Computed values

Q: What does DFT (r2SCAN) give for K₂Mg₂TeO₆ (C2/m)?
A: The hole mass along the b-axis is 3.2 m₀, the hole effective mass along the a axis is 5.1 m₀ and the out-of-plane hole effective mass (⊥ ab) is 11 m₀.

Q: What does DFT (r2SCAN) give for potassium hexafluorophosphate (KPF₆) (R-3)?
A: The hole effective mass in the ab plane is 7.6 m₀ and the hole effective mass along the c axis is 13 m₀.